Calculations on Sc2CuGa2 [Amm2] with PBEsol yield a cell volume per atom of 16.9 A^3/atom.